DFT results

At the HSE06 level, Gd2W2O7 [I41/a] shows a computed VBM–CBM gap of 0.68 eV.
At the r2SCAN level, AgNO3 [P21212] shows a computed VBM–CBM gap of 2.50 eV.
At the r2SCAN level, copper phosphide (Cu3P11) [Cm] shows a computed VBM–CBM gap of 0.89 eV.
According to HSE06, OsIBr3 [Cc] has a computed VBM–CBM gap of 0.92 eV.
At the HSE06 level, copper manganese sulfide (Cu3MnS4) [I-42m] shows a computed VBM–CBM gap of 0.00 eV.
According to r²SCAN+U, Tl2Fe(SO4)2·6H2O Tutton salt has a computed VBM–CBM gap of 3.34 eV.
According to HSE06, Ag8SiSe6 [Pmn21] has a computed VBM–CBM gap of 0.97 eV. Experimentally, Ag8SiSe6 (β'') has an optical gap of 0.97 eV (295 K, absorption edge).
According to r²SCAN+rVV10, rubidium sodium titanium bromide (RbNaTiBr6) [P312] has a computed VBM–CBM gap of 2.00 eV.
At the r2SCAN level, La3Co2In3 intermetallic [C2/m] shows a computed VBM–CBM gap of 0.00 eV.
According to HSE06, Rb2KFeF6 [Fm-3m] has a computed VBM–CBM gap of 5.30 eV.
At the HSE06 level, UFe5Sn intermetallic [Pnma] shows a computed VBM–CBM gap of 0.00 eV.
At the r2SCAN level, yttrium chromium sulfide (YCrS3) [Pnma] shows a computed VBM–CBM gap of 0.87 eV.
At the HSE06 level, Cs2RhVS4 [Fddd] shows a computed VBM–CBM gap of 1.48 eV.
According to HSE06, calcium silver vanadium oxide (CaAgVO4) [P21/m] has a computed VBM–CBM gap of 4.34 eV.
According to r2SCAN, CrAlGe [P3212] has a computed VBM–CBM gap of 0.00 eV.
According to HSE06, GeSi2H [P-3m1] has a computed VBM–CBM gap of 1.20 eV.
At the HSE06 level, Ru(HF2)F4 [P-1] shows a computed VBM–CBM gap of 3.17 eV.
At the HSE06 level, potassium silver manganese chloride (K3AgMnCl6) [R-3c] shows a computed VBM–CBM gap of 4.86 eV.
At the HSE06 level, MgGeF6 [R-3] shows a computed VBM–CBM gap of 8.73 eV.
According to r²SCAN+U, NiCr3S6O24 [R3] has a computed VBM–CBM gap of 0.08 eV.
At the HSE06 level, Al2Mg2Te2Se3 [P-3m1] shows a computed VBM–CBM gap of 2.58 eV.
According to HSE06, rubidium potassium cadmium hydride (Rb3KCd2H8) [P-3m1] has a computed VBM–CBM gap of 4.76 eV.
According to HSE06, ScCo2AlC [Cmcm] has a computed VBM–CBM gap of 0.00 eV.
According to HSE06, magnesium platinum silicide (MgPtSi) [Pnma] has a computed VBM–CBM gap of 0.00 eV. Measurements on MgPtSi (phase not stated) find a band gap of 0 eV (a metal, no gap).